First-principles data

r²SCAN on r²SCAN+rVV10 geometries gives a free-standing (001) film of 6 cation layers cut from tetragonal (P42/nmc) ZrO2 (indexed on a 3.6 × 3.6 × 5.2 Å cell, with 2 NH3 taken up on each face per 26 Å² cell) (remark: not checked against measurements; the bare film is only metastable; it may have no barrier to the lower form; only metastable) a mean NH3 uptake energy per molecule, relative to the adsorbate-free film (negative if downhill) of -0.794 eV.
r²SCAN on r²SCAN+rVV10 geometries gives a free-standing (101) film of 5 cation layers cut from tetragonal (P42/nmc) HfO2 (indexed on a 3.6 × 3.6 × 5.2 Å cell, with 2 H2O taken up on each face per 45 Å² cell) (remark: the same calculation in r2SCAN+rVV10 missed its lab check; the bare film is only metastable; it may have no barrier to the lower form; only metastable) a mean H2O uptake energy per molecule, relative to the adsorbate-free film (negative if downhill) of -1.484 eV.
r²SCAN on r²SCAN+rVV10 geometries predicts that an unsupported (010) nanosheet comprising 6 cationic layers of antipolar Pbca-Hf0.5Zr0.5O2 (Miller indices referred to a 10.0 × 5.2 × 5.1 Å cell, alternating Hf and Zr planes, 2 HF adsorbed per 51 Å² cell on each surface) (remark: not checked against measurements; the bare film is only metastable) has a mean HF uptake energy per molecule, relative to the adsorbate-free film (negative if downhill) of -2.713 eV.